DFT results

| Compound | Symmetry | System | Method | K_0 [GPa] |
|---|---|---|---|---|
| Y₂CoCrO₆ | R3̄ | using the La₂CoCrO₆ cell parameters | PBEsol | 112 |
| Rb₂Li₂ZrTe₄ | C222 | - | r2SCAN | 14 |
| Cu3Co5 | Pmm2 | - | MACE-MPA-0 (machine-learned potential) | 169 |
| Mg₄SnS₂Se₃ | R3̄m | - | PET-OMat-S (machine-learned potential) | 62 |
| TaCuGa₂ | P4/mmm | - | r2SCAN | 160 |
| BaNi₃Si | P4/nmm | - | SevenNet-0 (machine-learned potential) | 90 |
| Ta₄Nb₅ | I4/mmm | - | PET-OMAD-S (machine-learned potential) | 159 |
| RuRhNi₃Al₅ | P4mm | - | PET-OMat-S (machine-learned potential) | 170 |